Cu3MgO4 (space group Pmm2)
functional: r2SCAN+U
volume: 9.9 A^3/atom

BaV3NS4 (space group P21)
functional: HSE
volume: 21.0 A^3/atom

Ga2 O5 Pd1 (space group C2/m)
functional: r²SCAN
volume: 11.3 A^3/atom

As2 Ca1 Cu1 Fe1 (space group I-4m2)
functional: r²SCAN
volume: 18.5 A^3/atom

Bi2 O5 Sn2 (space group P2₁)
functional: r2SCAN+rVV10
volume: 16.6 A^3/atom

Mn2 V5 Zn3 (space group P4/nmm)
functional: r²SCAN
volume: 13.8 A^3/atom

Ca1 In2 Te4 (space group P4/nbm)
functional: r2SCAN+rVV10
volume: 33.7 A^3/atom

C2 Ti1 W1 (space group P6₃/mmc)
functional: r²SCAN
volume: 10.2 A^3/atom

Al2 Fe1 Ta1 (space group C2/m)
functional: r²SCAN
volume: 14.4 A^3/atom

InWN3 (space group C2/c)
functional: r²SCAN
volume: 13.6 A^3/atom

Ir1 O4 Sn1 (space group Pmmm)
functional: r2SCAN+rVV10
volume: 11.3 A^3/atom

Mn3 S5 Zr1 (space group C2/m)
functional: r2SCAN+rVV10
volume: 19.1 A^3/atom

Cs2 H3 O8 P1 Se1 (space group P2₁/c)
functional: r²SCAN
volume: 16.4 A^3/atom

Al1 Ni18 O38 (space group R-3)
functional: r²SCAN
volume: 10.1 A^3/atom

Cu6 In9 O20 W5 (space group P-1), spin-paired calculation
functional: r²SCAN
volume: 13.5 A^3/atom

F6 Sc1 Y1 (space group Pmn2₁)
functional: r2SCAN+rVV10
volume: 11.2 A^3/atom

Al1 Se3 Ti1 (space group Pnma)
functional: r2SCAN+rVV10
volume: 21.9 A^3/atom

Ba1 Li4 Te3 (space group R-3m)
functional: r2SCAN+rVV10
volume: 28.1 A^3/atom

Rh2GeS5 (space group C2)
functional: r2SCAN+rVV10
volume: 18.4 A^3/atom

I6 Na1 V1 W1 (space group P4₂/m)
functional: r2SCAN+U+rVV10
volume: 35.0 A^3/atom

Cr1 O4 Sb2 (space group P4₂/mbc)
functional: r²SCAN
volume: 14.1 A^3/atom

Bi1 Lu1 O6 Sn1 (space group P2/c)
functional: r2SCAN+rVV10
volume: 12.3 A^3/atom

B1 Ru2 V1 (space group I-4)
functional: r²SCAN
volume: 11.5 A^3/atom

Se5 Sn3 (space group P2₁/m)
functional: r2SCAN+rVV10
volume: 26.8 A^3/atom